{"compound": "W2Mn2Fe2GaAl", "space_group": "P-4m2", "method": "r2SCAN", "permittivity at 633 nm (ε1)": 3.3, "permittivity at 633 nm (ε2)": 25}
{"compound": "SrMgNi(PO4)2", "space_group": "P-1", "method": "r²SCAN+U", "electrons per atom (filled shells, Ni 3d)": 8.2, "band centre from the valence band top (filled shells, Ni 3d) [eV]": -2.35, "electrons per atom (filled shells, P 3p)": 1.0, "band centre from the valence band top (filled shells, P 3p) [eV]": -5.26, "electrons per atom (filled shells, O 2p)": 5.1, "band centre from the valence band top (filled shells, O 2p) [eV]": -3.01}
{"compound": "Pt3Au", "space_group": "Pm-3m, #221", "method": "r2SCAN", "mean Bader basin volume (Pt) [Å³]": 15.9, "mean Bader basin volume (Au) [Å³]": 15.4}
{"compound": "Fe4OF7", "space_group": "P21, #4", "method": "r²SCAN+U", "volume [Å³/atom]": 11.9}